Ba₂Ag₄Sb₃As (P4̄m2) / r²SCAN+rVV10 / formation energy -0.56 eV per atom
Y₂RhIr₃P₄ (P4̄m2) / r²SCAN / mean Y Bader volume 14.2 Å³ / mean Rh Bader volume 16.9 Å³ / mean Ir Bader volume 19.1 Å³ / mean P Bader volume 14.5 Å³
Ni₃Sn (P6₃/mmc) / r²SCAN (remark: metallic, and in good metals electrons carry most of the heat) / carrier thermal conductivity at 300 K according to the Wiedemann–Franz law 64 W/(m·K) / B/G ratio 2.52 / speed of longitudinal sound waves 5.41 km s⁻¹ / sound velocity v_T (shear mode) 2.76 km s⁻¹ / average sound speed v_avg 3.09 km s⁻¹ / Debye characteristic temperature 396 K / minimum lattice thermal conductivity 1.1 W/(m·K)
CoRuS2 (P-4m2) / r²SCAN+rVV10 / free-carrier plasma frequency 3.60 eV / root-mean-square Fermi velocity 5.04 ×10⁵ m/s / figure of merit ρ_0λ 19.4 ×10⁻¹⁶ Ω m² / minimum plasma frequency 1.21 eV / maximum Drude plasma frequency 4.32 eV / electrical resistivity times electron mean free path (ρ·λ) for transport along the best axis 13.5 ×10⁻¹⁶ Ω m²
CuSbAsO₆ (C2/c) / r²SCAN+U / average on-site plus induced spin moment μ_s per Cu 1 μB
Zr₃CuO (Cmcm) / r²SCAN / shear modulus 69.2 GPa / modulus of elasticity 180 GPa / lateral contraction ratio ν 0.30 / theoretical density 7.14 g/cm^3 / K 150 GPa / universal anisotropy index A^U 0.13
Cu7PSe6 (Pna21) / r²SCAN / electron effective mass m* 0.56 m_0
ScPt₄Al₃ (R3̄m) / r²SCAN / occupation n_3d per Sc atom 1.7 / occupied Sc 3d band centre relative to E_F -2.44 eV / occupation n_5d per Pt atom 9.1 / occupied Pt 5d band centre relative to E_F -4.11 eV / occupation n_3p per Al atom 2.2 / occupied Al 3p band centre relative to E_F -4.59 eV
Ca2Au4Zn3Sn (P-4m2) / r²SCAN / free-carrier plasma energy without interband screening 4.88 eV / minimum principal-axis bare plasma energy ħω_p,min 3.75 eV / energy of the lowest-lying plasmon 10.35 eV / LSPR quality factor −ε′/ε″ (λ = 633 nm) 0.91 / solar absorptance of an opaque sample 27 % / daylight transmission at 10 nm thickness 28 %
Ti₂Cr₂C₃ (C2/m) / r²SCAN / shear modulus 137 GPa / modulus of elasticity 334 GPa / lateral contraction ratio ν 0.22 / theoretical density 5.32 g/cm^3 / K 197 GPa / universal anisotropy index A^U 0.63
Ba8Pd3Au2 (Cmmm) / r²SCAN / Im ε_inter at ħω = 0.5 eV 35 / Im ε_inter at ħω = 0.75 eV 30 / Im ε_inter at ħω = 1 eV 29 / Im ε_inter at ħω = 1.25 eV 19 / Im ε_inter at ħω = 1.5 eV 11 / Im ε_inter at ħω = 2 eV 7.1
Nb₅Te₈ (P312) / r²SCAN+rVV10 / net magnetic moment μ 0.03 μB/atom